DFT results

According to MACE-MPA-0 (machine-learned potential), a neutral lanthanum-site vacancy (next to 1 Sb, 3 Se and 2 Sn) in La4SbSe2Sn (space group P2/m) (32-atom cell, from the pure elements) has a formation energy of 3.25 eV.
At the r²SCAN+SOC level, zinc replacing gallium in Ga2LaPdRh (space group I-4m2) (1 in 10) (remark: doubtful: it includes the strain energy of another functional's geometry) shows a ΔE_sub of 0.62 eV.
According to hybrid DFT (HSE06), a neutral niobium-on-silicon antisite (10-fold site) in NbSi6Ti2 (space group C222) (36-atom cell, from the pure elements) (remark: doubtful: it includes the strain energy of another functional's geometry) has a formation energy of 2.00 eV.
According to hybrid DFT (HSE06), BaO4Y2 (space group Fd-3m) has a theoretical largest gap near EF of 4.814 eV and a theoretical E_LUMO − E_HOMO of 4.814 eV.
At the HSEsol level, WZn3Zr4 (space group P4/mmm) shows a density of electronic states g(E) within roughly 0.2 eV on either side of the Fermi level of 0.507 states/eV per atom.
At the HSEsol level, the (100) surface of Mg5Zn4 (space group I4/mmm) (8.7 Å film) shows a theoretical band gap Eg of 0.00 eV.
At the HISS level, a neutral copper-site vacancy in Co3CuNb2 (space group R-3m) (24-atom cell) (remark: doubtful: the cells may be in different spin or electronic states, so their differences needn't come from the stated change) shows a density of electronic states g(E) within roughly 0.4 eV on either side of the Fermi level of 0.438 states/eV per atom and a total spin moment ms of the cell of 30.66 Bohr magnetons.
According to hybrid DFT (HSE06), the (101) surface of Ge3MoNb4 (space group I4/mcm) (6.8 Å film) has an electron work function of 3.99 eV.